{"formula": "hexagonal WS2", "sg": "#194", "case": "substitutional Nb on the W site, 1 in 8", "xc": "PBE+D3(BJ)", "lattice constant a [Å]": 3.178, "lattice constant c [Å]": 11.98, "mean distance from the doped site to its 6 nearest neighbours [Å]": 2.435, "change in volume per atom [%]": 0.320}
{"formula": "wurtzite GaAs", "sg": "P63mc", "case": "(11-20) surface, 4.1 Å film", "xc": "r²SCAN", "calculated band gap [eV]": 2.1, "experiment": "bulk GaAs (sphalerite, F-43m): band gap = 1.42 eV (298 K)"}
{"formula": "tetragonal LuNi2B2C", "sg": "#139", "xc": "GGA-PBEsol", "lattice constant a [Å]": 3.432, "lattice constant c [Å]": 10.46, "experiment": "a = 3.463 Å (298 K)"}
{"formula": "monoclinic ordered Hf0.5Zr0.5Si", "sg": "#11", "case": "(010) slab, 7.6 Å film", "xc": "GGA-PBE", "surface energy [J/m²]": 1.8}
{"formula": "rhombohedral VS2O8", "sg": "#146", "xc": "HSE", "remark": "doubtful", "calculated widest gap near the Fermi level [eV]": 1.534}
{"formula": "monoclinic MgSiO3", "sg": "#12", "case": "(100) slab, 6.2 Å film", "xc": "HSE06@PBE", "calculated band gap [eV]": 6.7, "experiment": "bulk MgSiO3 (enstatite, Pbca): band gap = 8.8 eV (300 K, normal-incidence specular reflectance)"}
{"formula": "tetragonal CrN", "sg": "#139", "xc": "GGA-PBE", "largest spin moment on one atom [μB]": 2.045, "experiment": "CrN (phase not stated): ordered moment = 2.36 μB (for Cr, 4.2 K, low-temperature distorted phase, neutron diffraction)"}
{"formula": "trigonal MgZnPI", "sg": "#156", "case": "(11-20) slab, 4.3 Å film", "xc": "optB88-vdW", "ionization potential [eV]": 5.6}